{"compound": "slab model of the monoclinic HfO₂ (101) surface (P21/c, free-standing, 8 cation layers)", "system": "3 H₂O(ads) per side per cell, cell area 41 Å²", "method": "LDA on r2SCAN+rVV10 geometries", "remark": "not checked against measurements", "energy with respect to the bulk monoclinic (P21/c) phase and isolated H₂O at 0 K [meV per cation]": -74.5}
{"compound": "dissociation of adsorbed CH₃CH(CH₂)NC(CH₂)NCH(CH₃)CH₃ into adsorbed CH₃CH(CH₃)NC(CH₂)NCH(CH₂)CH₂ and H on Ni/Si-terminated NiSi(010) (b < a < c setting)", "method": "harmonic transition-state theory on r2SCAN+rVV10//rev-vdW-DF2", "remark": "the same calculation in rev-vdW-DF2 missed its lab check on barriers", "common logarithm of the rate constant of the back reaction in s⁻¹ per site, at 300 °C and unit coverages": 6.5}
{"compound": "reaction Ru(Me-amd)2(CO)2* → Ru(CH3NC(CH3)NCH2)(Me-amd)(CO)2* + H* on Ru(10-15) precovered with 5.9 NH per nm²", "system": "1.69 nm² cell, Me-amd: N,N'-dimethylacetamidinate", "method": "RPBE//rev-vdW-DF2", "remark": "the layer rearranges into a higher form than its reference, and a lower one may exist; the search may have missed a lower arrangement of the layer", "apparent activation barrier, referenced to the gas-phase reactant [eV]": 1.96, "coverage-induced shift of the transition-state energy from its clean-surface value, both relative to the gas phase [eV]": 2.92}
{"compound": "Al(CH₃)₃* → Al(CH₃)₂* + CH₃* over CoAl(110) terminated by Al and Co, PF₃ precoverage 3.3 nm⁻²", "system": "slab area 0.91 × 10⁻¹⁴ cm² per cell", "method": "harmonic transition-state theory on RPBE//rev-vdW-DF2", "remark": "it may split as it lands; no saddle, as the path falls straight to the products; DFT didn't follow the whole path; the reactant is unbound in this method, so this means little", "log10 kf(200 °C) in s⁻¹": 12.8, "log10 kf(300 °C) in s⁻¹": 12.9, "log10 kf(400 °C) in s⁻¹": 12.9}
{"compound": "ligand-exchange channel of the gas-phase MoI₄ + SiH₃N(CH₃)₂ reaction leading to Mo(N(CH₃)₂)I3 + SiH₃I", "method": "ωB97X-D3(BJ)", "length of the newly formed Mo–N bond in the first product [Å]": 1.85, "BO_Mayer(Mo–N) of the new bond in product 1": 1.22, "first product's Hirshfeld charge on molybdenum [e]": 0.44, "length of the newly formed Si–I bond in the second product [Å]": 2.42, "Mayer's bond order for the new silicon-iodine bond in the second-listed product": 1.14, "Hirshfeld partial charge q(Si) in the second product [e]": 0.28}
{"compound": "zircon (ZrSiO₄)", "system": "N–N complex (N_O–N_O), charge +1, spin 1/2, about C1 symmetry, nucleus: Zr with 7 O at 2.10 to 2.29 Å and 1 N at 2.43 Å, 3.3 Å from the atom with the most spin", "method": "DFT-HSE06", "remark": "a lower, rearranged state exists; the isotropic part lacks core polarization", "axial hyperfine parameter b of ⁹¹Zr (defined by A∥ = a + 2b) [MHz]": -5.62}
{"compound": "beta-Ga2O3", "space_group": "C2/m", "system": "Ca on Ga's site next to a vacancy of Ga, on the Ga site with 4 O neighbours at a mean 1.84 Å and the Ga site with 6 O neighbours at a mean 2.00 Å, net spin 0 μB at charge -2 and 1 μB at charge -3, in a metastable form at charge -2", "method": "DD-r2SCAN + one-dimensional multiphonon theory with HSE06 coupling", "remark": "one charge is never the lowest (negative U); may be a broken-symmetry spin state; the pair isn't bound at some charges; an unsure charge correction; the host also self-traps holes; from an extrapolated curve; other routes probably dominate; such values missed their lab check badly, and real capture can be far faster", "direct multiphonon hole capture cross-section at room temperature, charge state -3 [cm²]": 3.4e-16}
{"compound": "cubic Y2O3", "space_group": "Ia-3", "system": "Al on Y's site next to a vacancy of O, charge -1, spin 1/2, on the Y site with 6 O at a mean 2.28 Å, about C1 symmetry, nucleus: O with 4 Y at 2.24 to 2.34 Å, 6.18 Å from the atom with the most spin", "method": "DFT-HSE06", "¹⁷O A_iso [MHz]": -8.59, "¹⁷O anisotropic hfi parameter (A∥ − a)/2 [MHz]": -1.17, "¹⁷O quadrupolar coupling constant CQ [MHz]": -0.62, "quadrupolar asymmetry parameter ηQ": 0.76, "Voronoi atomic spin population ρ [electrons]": 0.009, "s-projected spin magnetization within the atom's PAW sphere [electrons]": 0.001}